Q: What does vdW-DF-C09 give for a neutral Sn-on-Si antisite (site 1 of 2) in SnSi₂Ge₃ [P3m1, trigonal] (24-atom cell)?
A: The density of states within about 0.4 eV of the Fermi energy is 0.067 states/eV per atom.